DFT results

| crystal | symmetry | method | result |
|---|---|---|---|
| SrPdUO6 | P-31c | r2SCAN | nearest neighbours (Pd–O) 2.01 Å; nearest neighbours (U–O) 2.09 Å; nearest neighbours (Sr–O) 2.52 Å |
| Zr4TiIn3 | I4/mmm | r2SCAN | nearest neighbours (In–In) 3.10 Å; nearest neighbours (Zr–In) 3.10 Å; nearest neighbours (Zr–Ti) 3.10 Å |